Computed values

triclinic InMg<sub>3</sub>LiTe<sub>5</sub> (P1) | r2SCAN+rVV10 | elastic shear modulus 12 GPa | E-modulus 33 GPa